Ru(C2H5)F4 on Ru(0001) | rev-vdW-DF2 | sum of net atomic Bader charges over the adsorbate: -1.29 e | work-function difference between the surface with and without the adsorbate, one adsorbate per 1.02 nm²: 0.57 eV | highest harmonic vibrational frequency of the adsorbate: 3002 cm⁻¹
NMe3 adsorbed on amorphous SiO2 with 4.1 Si-CH3 per nm², coverage 0.69 per nm², intact | r2SCAN+rVV10 (remark: one small patch, and a learned potential made the glass) | adsorbate charge state from Bader charge analysis (net charge, electron gain negative): 0.03 e | vacuum energy level shift on adsorption: -0.01 eV
CO on Mo(110) with 8.0 preadsorbed O atoms per nm², 1.12 nm² cell | rev-vdW-DF2 | sum of net atomic Bader charges over the adsorbate: -0.43 e | work function change upon adsorption, ΔΦ: 0.18 eV | highest harmonic vibrational frequency of the adsorbate: 1868 cm⁻¹